Simulation summary

HoMg2Cu9 (P6_3/mmc, No. 194) by DFT (r2SCAN) → hyperbolic bandwidth 0.00 eV, average interband ε₂ between 800 and 2500 nm 52
RhAu2In2Bi2 (C2/m, No. 12) by DFT (r2SCAN) → hyperbolic bandwidth 0.00 eV, average interband ε₂ between 800 and 2500 nm 49